Simulation summary

| Compound | Space group | Method | Remark | Energy relative to the P3m1 ordering with 7% unlike pairs [meV/atom] |
|---|---|---|---|---|
| W2SeTe3 | P-3m1 | MACE-MPA-0 (machine-learned potential) | doubtful: it includes the strain energy of another functional's geometry | -0.179 |